Boltzmann equation in PET-MAD, on a structure that the potential relaxed and DFT didn't gives HfGe2O6 [P42/mnm, No. 136] (temperature: 300) a share of the lattice thermal conductivity that is tunnelling between modes at 300 K by the Boltzmann equation in a learned potential of 4.05 %, a share of the heat-carrying phonons' scattering that is by four-phonon collisions at 300 K by the Boltzmann equation in a learned potential of 2.9 %, a free path beyond which half of the heat is carried at 300 K by the Boltzmann equation in a learned potential of 41.7 nm, a lattice thermal conductivity along a at 300 K by the Boltzmann equation in a learned potential of 12.09 W/(m K), a lattice thermal conductivity along b at 300 K by the Boltzmann equation in a learned potential of 12.09 W/(m K) and a lattice thermal conductivity along c at 300 K by the Boltzmann equation in a learned potential of 15.07 W/(m K).

Boltzmann equation in PET-MAD, on a structure that the potential relaxed and DFT didn't gives lithium calcium aluminium fluoride [P-31c, No. 163] (temperature: 300) a share of the lattice thermal conductivity that is tunnelling between modes at 300 K by the Boltzmann equation in a learned potential of 12.66 %, a share of the heat-carrying phonons' scattering that is by four-phonon collisions at 300 K by the Boltzmann equation in a learned potential of 6.6 %, a free path beyond which half of the heat is carried at 300 K by the Boltzmann equation in a learned potential of 19.4 nm, a lattice thermal conductivity along a at 300 K by the Boltzmann equation in a learned potential of 4.51 W/(m K), a lattice thermal conductivity along b at 300 K by the Boltzmann equation in a learned potential of 4.51 W/(m K) and a lattice thermal conductivity along c at 300 K by the Boltzmann equation in a learned potential of 4.77 W/(m K). As measured, it has a thermal conductivity of 5.5 W/(m K) (single crystal) and a thermal conductivity of 5.1 W/(m K) (colquiriite, single crystal, along c, undoped).

Boltzmann equation in PET-MAD, on a structure that the potential relaxed and DFT didn't predicts that BeGeSbP [Cc, No. 9] (temperature: 300, grain: 20) has a share of the lattice thermal conductivity that is tunnelling between modes at 300 K by the Boltzmann equation in a learned potential of 0.14 %, a share of the heat-carrying phonons' scattering that is by four-phonon collisions at 300 K by the Boltzmann equation in a learned potential of 8.1 %, a free path beyond which half of the heat is carried at 300 K by the Boltzmann equation in a learned potential of 478.5 nm, a lattice thermal conductivity along a at 300 K by the Boltzmann equation in a learned potential of 29.83 W/(m K), a lattice thermal conductivity along b at 300 K by the Boltzmann equation in a learned potential of 28.99 W/(m K) and a lattice thermal conductivity along c at 300 K by the Boltzmann equation in a learned potential of 32.16 W/(m K).

Boltzmann equation in PET-MAD, on a structure that the potential relaxed and DFT didn't gives zirconium(IV) silicate [I41/amd, No. 141] (temperature: 300) a share of the lattice thermal conductivity that is tunnelling between modes at 300 K by the Boltzmann equation in a learned potential of 1.57 %, a share of the heat-carrying phonons' scattering that is by four-phonon collisions at 300 K by the Boltzmann equation in a learned potential of 3.7 %, a free path beyond which half of the heat is carried at 300 K by the Boltzmann equation in a learned potential of 49.6 nm, a lattice thermal conductivity along a at 300 K by the Boltzmann equation in a learned potential of 20.22 W/(m K), a lattice thermal conductivity along b at 300 K by the Boltzmann equation in a learned potential of 20.22 W/(m K) and a lattice thermal conductivity along c at 300 K by the Boltzmann equation in a learned potential of 29.78 W/(m K). As measured, ZrSiO4 (I41/amd) has a thermal conductivity of 4.01 W/(m K) (zircon, single crystal, in the basal plane, 318.7 K, natural crystal with some impurity) and a thermal conductivity of 4.05 W/(m K) (zircon, single crystal, along c, 311 K, natural mineral, high vacuum apparatus).